{"compound": "amorphous Al63Sc23Si14 oxynitride with 50% N", "method": "r2SCAN+rVV10", "remark": "a learned potential made the glass; this method failed its lab check; its conductivities tend to be low", "κ_AF(100 K) [W/(m K)]": 0.518, "κ_AF(150 K) [W/(m K)]": 0.816, "κ_AF(200 K) [W/(m K)]": 1.04, "κ_AF(250 K) [W/(m K)]": 1.21, "κ_AF(400 K) [W/(m K)]": 1.48, "κ_AF(500 K) [W/(m K)]": 1.57}